First-principles data

Ni$_2$GeSi (Pmn2$_1$, orthorhombic), +2% (010) biaxial strain, out-of-plane dimension fixed by vdW-DF-C09 => density of states within about 0.2 eV of the Fermi level 0.314 states/eV per atom, energy relative to the unstrained cell 11.21 meV/atom, mean in-plane stress, positive in tension 6.489 GPa
niobium tungsten telluride NbWTe4, 2D sheet, uniaxial strain of +3% in the sheet plane, transverse to the shortest primitive vector, no Poisson relaxation by PET-OMat-S (machine-learned potential) => energy relative to the unstrained cell 5.631 meV/atom, uniaxial stress, positive in tension 1.543 N/m
Bi$_3$In$_2$GaSe$_6$Te$_3$, 2D form by PBE (remark: doubtful) => electron affinity 4.12 eV
Cs$_2$Ni$_3$TiF$_{12}$ (R$\bar{3}$m, rhombohedral) by r2SCAN => net moment 0.11 μB per atom
YScO$_3$ (P3m1, trigonal) by PBEsol (remark: without LO-TO splitting) => top optical phonon 556 cm⁻¹
Sr$_2$TiPbO$_6$ (P4/mmm, tetragonal) by MACE-MPA-0 (machine-learned potential) => volume 13.9 Å³ per atom
KCNTe (Pbcm) by PBEsol => bulk modulus 14 GPa
W$_2$Sn$_2$S$_5$Se$_3$ (Cm, monoclinic) by PET-OMat-S (machine-learned potential) (remark: doubtful: it includes the strain energy of another functional's geometry) => energy of formation -0.33 eV per atom